DFT results

[hybrid DFT (HSE06)] orthorhombic dicobalt nitride (Pnnm): computed electronic band gap = 0.00 eV
[DFT (r2SCAN)] NaVO2F2 (P21), Ti substituting for V, 1 in 4: computed maximum gap around the Fermi energy = 1.596 eV, computed gap between the highest occupied and lowest unoccupied levels = 1.596 eV
[r²SCAN+D3(BJ)] monoclinic HfSeTe (Pm), sheet, 2 ML: electron affinity χ = 4.96 eV
[DFT-PBEsol] tetragonal Fe7Co5Ni2 (P4/mmm), Al-on-Co substitution (AlCo) (site 2 of 3), 20% Al substitution: DOS within ~0.4 eV of EF = 0.979 states/eV per atom, spin polarisation near the Fermi level = -62.06 %, total magnetic moment per cell = 25.59 μ_B, largest on-site spin moment = 2.774 μ_B